Computed values

* amorphous Ga-Zn oxide (Ga:Zn = 1:5), O atom (neighbours Zn at 1.93 Å (which has 3 O), Zn at 2.03 Å (4 O), Zn at 2.07 Å (3 O), Zn at 2.14 Å (4 O); 3.1 Å from the defect) at an O vacancy holding one H (charge 0; as H on metal; the missing O was bonded to 4 Zn; nearest metals Zn at 1.7 Å, Zn at 2.1 Å, Zn at 2.2 Å, Zn at 2.7 Å and Ga at 3.2 Å): r²SCAN (remark: a learned potential made the glass; it may ionize in a larger cell; this form is never the stable one in HSE06) s-channel spin population in the atom's projector augmented-wave sphere 0.013 electrons, p spin population ρ_p inside the atom's PAW sphere 0.031 electrons
* rutile SnO2 (space group P42/mnm), V_Sn–V_O center, charge-state-specific ground-state geometry: HSE (remark: the supercell may bias an open shell's anisotropy; not checked against measurements) formation enthalpy change ΔH_f of the defect (q = -1, E_F = E_VBM) at -1.5% hydrostatic volumetric strain 111 meV, formation enthalpy change ΔH_f of the defect (q = -1, E_F = E_VBM) at +1.5% hydrostatic volumetric strain -146 meV, ΔE_form (-2% biaxial strain, (001) plane, q = -1, E_F at VBM) 255 meV, ΔE_form (+2% biaxial strain, (001) plane, q = -1, E_F at VBM) -433 meV, change in defect formation energy at -1% strain under uniaxial stress along [100] for charge state -1, most favorable orientation, Fermi level at the VBM 22 meV, change in defect formation energy at +1% strain under uniaxial stress along [100] for charge state -1, most favorable orientation, Fermi level at the VBM -51 meV
* SiH4 adsorbed on zinc-blende ZnS(110), with one H2S for each top Zn, a third of them split into SH and H, molecularly adsorbed at 0.82 per nm²: rev-vdW-DF2//r2SCAN+rVV10 (remark: not checked against measurements; the surface is metastable, as it has a lower form) ΔE_ads (negative means binding) -0.24 eV
* reaction [TeO(OH)5]⁻ + C2H5NO2 ⇌ [TeO(C2H4NO2)(OH)4]⁻ + H2O in aqueous solution, ligand, in any protonation state: glycinate: DLPNO-CCSD(T)/CBS//B3LYP-D4 plus ωB97M-V/SMD solvation with no outer waters (remark: not checked against measurements, and ωB97M-V/SMD's mean absolute error on binding constants is 8.1 log units) logarithm of the equilibrium constant (log_10 K) at 25 °C -2.6
* hydrogenated a-SiCN containing 39 atom % H (Si36N22C28H54 supercell), reaction Si-C + H2 → Si-H + H-C of one molecule with one Si-C bond, at one 1.95 Å bond picked for a low transition state, with the attacked Si bonded to 2 N and 2 C, and the leaving C to 1 H and 3 Si at angles of 85°, 108° and 122° to the bond, before the molecule comes: r2SCAN+rVV10 (remark: the glass is a bond-switching model) attacked-Si Bader charge 2.94 e, Bader charge of the leaving carbon -2.07 e
* fluorinated α-Al2O3(0001), with 15.3 F per nm², reaction Al(HCOO)2* + F* → Al vacancy + AlF(HCOO)2(g) at a top Al atom (originally bonded to 3 O and 3 F), 1.37 nm² cell: HSE06-D3(BJ)//r2SCAN+rVV10 (remark: not checked against measurements) desorption energy of the etching product 3.22 eV
* zeta-Nb2O5, Ru_Nb defect: DD-RSH-CAM nearest-neighbour Ru–O distance, charge state 0 1.77 Å, distance of the Ru atom from the lattice site, charge 0 0.14 Å, nearest-neighbour Ru–O distance, charge state -1 1.79 Å, distance of the Ru atom from the lattice site, charge -1 0.17 Å, nearest-neighbour Ru–O distance, charge state -2 1.96 Å, distance of the Ru atom from the lattice site, charge -2 0.23 Å
* (In, Nb) co-doped monoclinic HfO2 (P21/c) with 3.12% In and 3.12% Nb on the cation sites, fully relaxed, single Hf30InNbO64 SQS: r2SCAN+rVV10 average clamped static dielectric constant 17.7, smallest eigenvalue of the static ε_r tensor at zero strain change 14.5, intermediate principal value of the clamped static dielectric tensor 18.5, maximum principal static dielectric constant, strain-clamped 20.2
* amorphous In-Ga-O with In:Ga = 1:1, O atom (bonded to 2 In and 1 Ga; 1.73 Å from the defect) at interstitial H (charge +1; as a hydroxyl; nearest metals In at 2.7 Å, Ga at 2.7 Å, In at 2.7 Å, Ga at 2.8 Å and In at 2.9 Å): HSE06 on r2SCAN geometries (remark: such values missed their lab check; a learned potential made the glass; includes a lasting rearrangement of the glass) ¹⁷O quadrupole coupling C_Q (eQV_zz/h) 4.69 MHz
* a Si dangling bond (backed by two Si and one O) near the interface of HfO2 on Si(001), 0.6 Å into the Si from interface 2, the lower (001) face of Si against HfO2, total charge 0, reaction: Si• + NH3 → Si-NH2 + H: HSE (remark: one path at one site in one model; the bonds that change differ from those named; the released atom ends up bonded, not free; not checked against measurements) transition-state energy relative to the isolated neutral dangling bond and gas-phase NH3 0.52 eV, energy of the reaction-path end point relative to the neutral dangling bond and NH3 at infinite separation -0.02 eV
* an O vacancy with added H near the interface of amorphous Al2O3 on amorphous InGaZnO4, 2.4 Å into the amorphous InGaZnO4 from interface 1: HSE (remark: one site in one model; the passivant doesn't stay bonded at the defect; its depth differs with its charge) net magnetic moment (spin only) in charge state +2 1 μ_B, distance from the H atom to its nearest bonded neighbor, O, in the +2 charge state 0.968 Å, IAO charge on the hydrogen atom (q = +2) 0.38 e, largest Hirshfeld atomic magnetic moment, on Ga, in charge state +2 0.53 μ_B
* CO⁺ + Ni(CO)(OH2) + 2e⁻ fragmentation channel of gas-phase Ni(CO)2(OH2) under electron impact: PBE0-D3(BJ)//ωB97X-D3(BJ) (remark: not checked against measurements) thermodynamic threshold (T = 0 K) 15.27 eV